Within DFT (PBEsol), the (110) BeCdSe2 surface (Pmc2_1) (thickness t = 13.5 Å) is found to have an electron affinity χ of 3.90 eV.
Within hybrid DFT (HSE06), the (100) CaNi2O5 surface (Pmmn) (thickness t = 3.6 Å) is found to have an electron affinity χ of 3.80 eV.
Within DFT (PBEsol), the (001) surface of Y2SnTe4 (C2/m) (20.3 Å film) is found to have an electron affinity χ of 4.67 eV.
Within DFT (LDA), the (010) Pb3S2Se surface (C2/c) (thickness t = 19.0 Å) is found to have an electron affinity χ of 4.32 eV.
Within DFT (LDA), a sheet of ordered WSe0.5Te1.5 (Pmc2_1) (number of layers: 3) (remark: doubtful) is found to have an electron affinity χ of 3.81 eV.
Within DFT (r2SCAN), the (100) surface of CsCuS (Cmcm) (10.5 Å film) is found to have an electron affinity χ of 0.78 eV.
the (110) Cs2TiF6 surface (Fm-3m) (thickness t = 6.4 Å) was studied in DFT (r2SCAN), where its electron affinity χ equals 2.97 eV.
the (010) Cu2SiS2Se surface (Imm2) (thickness t = 11.0 Å) was studied in hybrid DFT (HSE06), where its electron affinity χ equals 3.80 eV.
the (110) Rb2LiAlH6 surface (Fm-3m) (thickness t = 5.6 Å) was studied in DFT (LDA), where its electron affinity χ equals 1.81 eV.
Within HSEsol, the (010) Ag2GeS3 surface (Cc) (thickness t = 6.0 Å) is found to have an electron affinity χ of 4.49 eV.
Within optB88-vdW, the (110) TiSnS3Se surface (Imm2) (thickness t = 10.1 Å) is found to have an electron affinity χ of 5.34 eV.
Within HISS, the (100) Ag2S3 surface (Fdd2) (thickness t = 9.0 Å) is found to have an electron affinity χ of 4.48 eV.
Within DFT (r2SCAN), the neutral Zr vacancy (V_Zr) in a sheet of ordered Zr0.5Ti0.5I2 (cell size N_atoms = 36) is found to have an electron affinity χ of 3.93 eV.
Within hybrid DFT (HSE06), the (110) KHS surface (Pmc2_1) (thickness t = 4.1 Å) is found to have an electron affinity χ of 1.11 eV.
The (11-20) surface of HgMgTe2 (R3m) (4.6 Å film) was studied in HSE06@PBE, where its electron affinity χ equals 3.27 eV.
the (001) Na4SnSe4 surface (P-42_1c) (thickness t = 3.6 Å) was studied in DFT (r2SCAN), where its electron affinity χ equals 3.49 eV.